{"formula": "a parallel bilayer of InSe in AbbA AbbA stacking", "case": "under a vertical pressure of 1 GPa, sites lettered from the bottom, anions in capitals", "xc": "HSE06-D3(BJ) on r2SCAN+rVV10 geometries", "remark": "not checked against measurements; sensitive to the layer spacing, which this method didn't relax", "energy (enthalpy) relative to AbbA BccB stacking [meV per unit cell]": 201.25}